Calculated properties

transition-state theory on rev-vdW-DF2//r2SCAN+rVV10 predicts that Mo(CO)6 adsorbed on a full inhibitor layer of ethanethiol (bound by EtSH + OH* → C2H5S* + H2O; 4.5 per nm²), less one molecule per cell, on amorphous Al2O3 film surface with an areal OH density of 7.2/nm² (1.11 nm² surface unit cell) (remark: not checked against measurements; one patch of a glass that a learned potential made; the slab has a lower form; with estimated vibrations) has an E_a(molecular desorption, 250 °C) in the Arrhenius rate law of 0.45 eV, a log10 k_des (k_des in s⁻¹) for desorption of the intact molecule at 150 °C of 11.0, a log10 k_des (k_des in s⁻¹) for desorption of the intact molecule at 250 °C of 12.1 and a log10 k_des (k_des in s⁻¹) for desorption of the intact molecule at 350 °C of 12.8.
DFT (LDA) gives TiO2 (anatase, 8 f.u. cell, 1 Si in place of Ti) ((101) film at +2% biaxial strain, space group Cm, the ideal anatase cell's axes) (remark: not checked against measurements) a cell parameter a of 3.659 Å, a lattice parameter b of 3.775 Å, a c of 9.535 Å, a V per formula unit of 32.91 Å³ and a maximum deviation of the cell angles from 90° of 1.6 deg.